1. a C vacancy near the interface of SiO2 on the polar faces of 4H-SiC, 0.6 Å into the 4H-SiC from interface 2, the C face, (000-1), of 4H-SiC against SiO2, at a site bonded to 4 Si: hybrid DFT (HSE06) (remark: one site in one model; one charge is only metastable; this method missed its lab check; includes rebonding) vertical transition level for charge -1 to -2 above the VBM of 4H-SiC 3.89 eV, E$_{rel}$ (q: -1 → -2, after the vertical transition) 0.71 eV, vertical transition level for charge -2 to -1 above the VBM of 4H-SiC 2.49 eV, E$_{rel}$ (q: -2 → -1, after the vertical transition) 0.69 eV, ΔQ = (Σ m$_i$ ΔR_i²)^½ between charge states -1 and -2 2.8 amu^½ Å